Computed values

Crystal & Symmetry & Method & Im(ñ) of the film at 248 nm & n$_{film}$(248 nm) \\
\hline
PbGe$_{3}$Te$_{4}$ & R3m & r2SCAN+rVV10 with the gap of HSE06, with independent particles & 2.40 & 1.13 \\
Mg4CoCu3 & Pmm2 & r2SCAN, with independent particles & 2.15 & 0.75 \\
Ta$_{2}$MnAl$_{3}$ & P6$_{3}$/mmc & r2SCAN, with independent particles & 2.02 & 2.12 \\
Rb$_{12}$Na & Im$\bar{3}$ & r2SCAN, with independent particles & 0.07 & 0.84 \\
ferric antimonate & Cmmm & r2SCAN+U with the gap of HSE06, with independent particles & 0.88 & 2.38 \\
Ba$_{6}$Ga$_{3}$O & Cmc2$_{1}$ & r2SCAN, with independent particles & 1.50 & 1.16 \\
1T-titanium(IV) selenide & P$\bar{3}$m1 & r2SCAN, with independent particles & 2.25 & 1.70 \\
Sc$_{5}$Ag$_{2}$Si$_{8}$ & Imm2 & r2SCAN, with independent particles & 2.53 & 1.81 \\
PdAsSe & P2$_{1}$3 & r2SCAN, with independent particles & 2.02 & 1.62 \\
La$_{2}$ZnSnBi$_{3}$ & P$\bar{4}$m2 & r2SCAN, with independent particles & 2.65 & 1.40 \\
Mn$_{2}$GeS$_{4}$ & Pnma & r2SCAN with the gap of HSE06, with independent particles & 0.98 & 2.90 \\
BaCuO2 & Cmcm & r2SCAN with the gap of HSE06, with independent particles & 0.53 & 1.57 \\
Y$_{2}$FeGaO$_{6}$ & P2$_{1}$/c & r2SCAN+U with the gap of HSE06, with independent particles & 0.50 & 2.35 \\
L10 platinum manganese & - & r2SCAN, with independent particles & 2.42 & 1.33 \\
ScMgZr & I4/mmm & r2SCAN, with independent particles & 2.01 & 1.09 \\
Na3HgF6 & R3 & r2SCAN, with independent particles & 0.04 & 1.46 \\
Hf$_{3}$AlN & Cmcm & r2SCAN, with independent particles & 1.91 & 1.98 \\
La$_{4}$Ni$_{2}$InB$_{6}$ & Cmmm & r2SCAN, with independent particles & 2.04 & 1.71 \\
LiSrCd$_{4}$ & P$\bar{6}$m2 & r2SCAN, with independent particles & 2.01 & 0.67 \\
Ho$_{4}$PtCu$_{3}$ & Pm & r2SCAN, with independent particles & 2.10 & 1.56 \\
Ag$_{2}$HgSe$_{2}$ & C2/m & r2SCAN+rVV10 with the gap of HSE06, with independent particles & 2.05 & 2.25 \\
kagome FeSn & P6/mmm & r2SCAN, with independent particles & 2.39 & 2.55 \\
FeAlTiO$_{5}$ & Cmc2$_{1}$ & r2SCAN+U with the gap of HSE06, with independent particles & 0.67 & 2.71 \\
TbCo4B & P6/mmm & r2SCAN, with independent particles & 1.98 & 1.71 \\
Ra$_{8}$Bi$_{10}$O$_{27}$ & R$\bar{3}$ & r2SCAN, with independent particles & 0.98 & 1.98 \\
ε-FeO(OH) & Pmn21 & r2SCAN+U with the gap of HSE06, with independent particles & 1.00 & 2.57 \\
FeAl & P4/mmm & r2SCAN, with independent particles & 1.94 & 2.31 \\
MnFe$_{3}$Si$_{4}$ & R3 & r2SCAN, with independent particles & 1.76 & 3.10 \\
Ta$_{3}$FeRu$_{2}$ & Cmmm & r2SCAN, with independent particles & 2.96 & 2.54 \\
Sc$_{2}$Au & Pnma & r2SCAN, with independent particles & 1.29 & 1.89 \\
GdIrSi$_{3}$ & I4mm & r2SCAN, with independent particles & 2.21 & 2.00 \\
NiAsO$_{3}$ & P1 & r2SCAN+U with the gap of HSE06, with independent particles & 0.29 & 2.23 \\